DFT results

## Bi3Au4Sb in I4/mmm
SCAN results
N(E) within ~0.2 eV of EF: 0.485 states/eV per atom

## TiMoCo6 in P-6m2, at 4 GPa
DFT-LDA results
N(E) within ~0.2 eV of EF: 0.931 states/eV per atom